{"compound": "YAu2O4", "space_group": "C2/c", "method": "DFT-r2SCAN", "energy of the lowest non-altermagnetic order relative to the lowest altermagnetic order [meV per magnetic atom]": -2.9}